First-principles data

compound & space group & method & calculated bandgap [eV] \\
\hline
monoclinic AuAgO2 & No. 14 & hybrid DFT (HSE06) & 1.9 \\
triclinic Pb3Rb4P4S15 & No. 1 & DFT (r2SCAN) & 2.5 \\